Crystal  Symmetry  Case  Theory  Remark  Result
InGaBi2  I-42d  (110) surface, 9.2 Å film  LDA  -  VBM depth below vacuum 4.20 eV
tetragonal magnesium vanadium oxide (MgV2O4)  I4_1/amd  manganese substituting for vanadium (Mn_V), substitution level 1/8  r2SCAN  not the ground state  unit cell dimension a 5.917 Å; c-axis lattice parameter 8.529 Å; mean distance between the dopant and its 6 nearest neighbours 2.072 Å; change in average atomic volume 1.079 %
tetragonal barium iridium nickel silicide (BaIrNiSi2)  I-4m2  -  r2SCAN  -  atomic volume 20.1 Å^3/atom
Hf2ZrVN4  R3m  (11-20) surface, 6.3 Å film  HSE06  -  density of electronic states g(E) within roughly 0.2 eV on either side of the Fermi level 0.264 states/eV per atom
scheelite-type calcium molybdate  -  titanium substituting for calcium (Ti_Ca), substitution level 1/4  HSE06  doubtful: it includes the strain energy of another functional's geometry  energy of substitution 2.86 eV
orthorhombic Co4NiPt3Ti4W4  Immm  -  r2SCAN  -  average distance between Ni and its 12 nearest neighbours 2.655 Å
trigonal rubidium lithium chromium bromide (Rb2LiCrBr6)  P-3m1  (10-10) face, 12.6 Å thick  LDA  -  VBM depth below vacuum 5.21 eV
hexagonal nickel gallium telluride (Ni3GaTe2)  P6_3/mmc  -  rev-vdW-DF2  -  density of electronic states g(E) within roughly 0.4 eV on either side of the Fermi level 0.608 states/eV per atom